crystal  space group  system  functional  computed E_g [eV]
(110) tetragonal Hf2NbGa surface  P4/mmm, No. 123  12.1 Å thick film  HISS  0.00